When an O atom (bonded to 4 Zn; 2.85 Å from the defect) at interstitial H (charge -1; as H on metal; nearest metals Zn at 1.6 Å, Zn at 1.9 Å, Zn at 2.7 Å, Ga at 2.9 Å and Zn at 3.3 Å) in amorphous In-Ga-Zn oxide (In:Ga:Zn = 1:3:6) is calculated with r²SCAN (remark: not checked against measurements; a learned potential made the glass; usually not the lowest form at this charge; includes a lasting rearrangement of the glass; without the cell's charged background, about 0.2 eV higher per unit of positive charge; with the core hole its sign may differ), the initial-state O 1s core-level shift (CLS) from the mean O binding energy in the defect-free film is -0.21 eV and the ΔEB(O 1s, initial state) with respect to the same site in the defect-free cell is -0.18 eV.

We ran HSE on Pt on the Mo site in alpha-molybdenum(IV) telluride and found that its minimum Pt–Te interatomic distance in charge state -2 is 2.59 angstrom and its Pt displacement from the ideal lattice site, charge state -2 is 0.81 angstrom.

We ran HSE on Nb on the Zr site adjacent to Ge on the Zr site in monoclinic zirconium(IV) oxide (lowest-energy configuration for each charge state) (remark: not checked against measurements) and found that its lowest principal elastic dipole moment at charge -1 and EF = Ev (positive sign: defect expands the lattice) is 1.3 eV, its second-largest principal value of the elastic dipole tensor Pij at q = -1 with the Fermi level at the valence band edge (positive sign for expansion) is 4.8 eV and its largest elastic dipole eigenvalue at charge -1, Fermi energy at the valence-band maximum (positive if the lattice expands) is 6.8 eV.

We ran rev-vdW-DF2//r²SCAN+rVV10 on the etch step (*N)SiF3 + HF(g) → *NH + SiF4(g) (HF breaking the last Si-N back bond, with a neighbouring group of the surface as the proton's relay; once the site has reacted with 2 HF) on a-Si3N4 surface model with 4.3 NH2 sites and 4.3 NH sites per nm² (initial d(Si-F) = 1.58, 1.58, 1.58 Å and d(Si-N) = 1.67 Å at the reacting Si, 1.67 Å bond broken, cell area 1.16 nm²) (remark: r2SCAN+rVV10 missed its lab check on barriers; a higher saddle may lie on the way; its edge-sharing tetrahedra may be unusually reactive; one patch of a glass that a learned potential made; one site of one small amorphous model; the surface is metastable, as it has a lower form) and found that its barrier height referenced to an intermediate is 2.45 eV and its transition-state energy relative to the separated reactants is 1.53 eV.

When Au on Si's site in zinc-blende SiGe in F-43m (an ordered alloy, charge +1, spin 1, about C1 symmetry, nucleus: Au with 4 Ge at 2.49 to 2.53 Å, part of the defect and with the most spin) is calculated with HSE (remark: transition-metal guests' couplings missed their lab check; the ground state is unsure; the orbital term is left out, and may be large), the principal component of the ¹⁹⁷Au HFC tensor with the smallest absolute value is -28.9 MHz, the A(¹⁹⁷Au) principal value (second largest in magnitude) is -31.4 MHz, the ¹⁹⁷Au principal hyperfine coupling constant of largest magnitude is -52.9 MHz and the core contribution to the ¹⁹⁷Au Fermi-contact term (A1c) is -4.34 MHz.

We ran r²SCAN on an O atom (bonded to 3 Ga; 3.19 Å from the defect) at an O vacancy with two H 4.0 and 5.8 Å away (charge +2; as one H on metal and a hydroxyl; the missing O was bonded to 3 Ga; the metals nearest to the vacant site are Ga at 2.1 Å, Ga at 2.2 Å, Ga at 2.6 Å, Ga at 2.8 Å and Ga at 3.0 Å) in a-In-Ga-O (cation ratio In:Ga = 1:5) (remark: such values missed their lab check; a learned potential made the glass; includes a lasting rearrangement of the glass) and found that its C_Q (e²qQ/h) of ¹⁷O is 6.46 MHz and its quadrupolar asymmetry parameter ηQ is 0.11.

When the reaction Ru(cyclo[CCHCHCHCHCH])(chd)* → Ru(chd)* + cyclo[CCHCHCHCHCH]* on Al/Ru-terminated RuAl(110) (chd: 1,3-cyclohexadiene) is calculated with harmonic transition-state theory on r²SCAN+rVV10//rev-vdW-DF2 (remark: the same calculation in rev-vdW-DF2 missed its lab check on barriers; an adsorbate's ring lies on the surface, and has nearly left its metal; the slab's lower magnetic state isn't used), the log10(k1/s⁻¹), forward step, T = 200 °C is -1.5, the log10(k1/s⁻¹), forward step, T = 300 °C is 1.0 and the log10(k1/s⁻¹), forward step, T = 400 °C is 2.8.

When interstitial Mn in alpha-TeO2 in P41212 is calculated with r²SCAN (remark: this charge state isn't settled), the minimum Mn–O interatomic distance in charge state +4 is 1.77 angstrom, the minimum Mn–O interatomic distance in charge state +3 is 1.87 angstrom, the minimum Mn–O interatomic distance in charge state +2 is 2.03 angstrom, the minimum Mn–O interatomic distance in charge state -1 is 1.85 angstrom and the minimum Mn–O interatomic distance in charge state -2 is 1.95 angstrom.

When F_O in amorphous In-Ga-Zn-O (In:Ga:Zn = 3:1:1) (at an O site with original In–O bond lengths of 2.06, 2.06 and 2.17 Å, EF at the CBM, referenced to ½F2 and ½O2) is calculated with HSE06 (relaxed in HSE06) (remark: a learned potential made the glass; not checked against measurements; one site in one model; it settled at another place or with other bonds; includes a lasting rearrangement of the glass), the formation energy in charge state +1 is -1.70 eV.

We ran r²SCAN+rVV10//rev-vdW-DF2 on the formation of NiCl* and Cl* from NiCl2* on the Al/Ni-terminated NiAl(110) slab with C2H5 preadsorbed at a surface density of 5.3 nm⁻² (0.94 nm² surface supercell) (remark: this method puts whole depositions too far uphill; the layer rearranges into a lower form than its reference; an adsorbed state may be short-lived; the layer has a lower arrangement that the search missed) and found that its reaction energy for separately adsorbed reactants and products is -0.46 eV.

We ran r²SCAN ΔSCF on a Zn atom (neighbours O at 1.85, 1.92 and 1.95 Å; nearest metal Ga at 2.64 Å; 2.34 Å from the defect) at an O vacancy (charge +2; the missing O was bonded to 1 Ga and 3 Zn; nearest metals Ga at 2.1 Å, Zn at 2.2 Å, Zn at 2.3 Å, Zn at 2.4 Å and Zn at 3.7 Å) in amorphous Ga-Zn oxide (Ga:Zn = 1:1) (remark: not checked against measurements; a learned potential made the glass; without the cell's charged background, about 0.2 eV higher per unit of positive charge) and found that its zinc 2p core-level binding energy minus its mean value in the film without defects is 1.33 eV.

When the gas-phase ligand exchange Ir(hfac)(CO)2 + SiH3N(CH3)2 → Ir(N(CH3)2)(CO)2 + SiH3OC(CF3)(CHC(CF3)(O)) (hfac: hexafluoroacetylacetonate) is calculated with transition-state theory with Eckart tunneling on ωB97M-V//ωB97X-D3(BJ) (remark: not checked against measurements; a far lower saddle may exist), the decadic logarithm of the reaction rate constant in cm³ per molecule per second at 100 °C in the high-pressure limit is -26.4, the decadic logarithm of the reaction rate constant in cm³ per molecule per second at 200 °C in the high-pressure limit is -23.1, the decadic logarithm of the reaction rate constant in cm³ per molecule per second at 300 °C in the high-pressure limit is -22.0 and the decadic logarithm of the reaction rate constant in cm³ per molecule per second at 400 °C in the high-pressure limit is -21.3.